We ran PBE on Ta4C3N in No. 42 (remark: doubtful: it includes the strain energy of another functional's geometry) and found that its enthalpy of mixing ΔH_mix from the P-6m2 end members TaC and TaN is -22.62 meV per atom.